Crystal; Symmetry; Theory; Remark; Formation enthalpy [eV atom⁻¹]
ordered AlP0.5As0.5; #160; revPBE; doubtful: it includes the strain energy of another functional's geometry; -0.5